compound, symmetry, case, theory, result
Na₂H, "P3̄m1, No. 164", -, DFT (PBEsol), formation energy -0.05 eV per atom
ordered GaSe₀.₅S₀.₅, -, "two-dimensional structure, under an in-plane biaxial strain of +4.5%", HSE06@PBE, calculated E_g^dir 2.277 eV